Simulation summary

* monoclinic Al₇BN₈ (space group Cm), Au at the B position, alloy with an ordered atomic arrangement: HSE06 distance from the Au atom to its nearest neighbour, N (charge +1) 2.09 Å, displacement of the Au atom from the lattice site (charge +1) 0.38 Å, distance from the Au atom to its nearest neighbour, N (charge 0) 2.07 Å, displacement of the Au atom from the lattice site (charge 0) 0.29 Å, distance from the Au atom to its nearest neighbour, N (charge -1) 2.16 Å, displacement of the Au atom from the lattice site (charge -1) 0.15 Å
* monoclinic HfO₂ (space group P2₁/c), C-Nb pair (C(O)–Nb(Hf)), charge -2, spin 1/2, on the O site with 4 Hf at a mean 2.20 Å, about C1 symmetry, nucleus: Hf with 6 O at 2.06 to 2.27 Å and 1 C at 2.20 Å, 3.43 Å from the atom with the most spin: r2SCAN on HSE06 geometries (remark: hardly checked against measurements for such a metal; the isotropic part lacks core polarization) isotropic ¹⁷⁷Hf hyperfine coupling a 10.0 MHz, axial ¹⁷⁷Hf hyperfine coupling b (A∥ = a + 2b) -0.54 MHz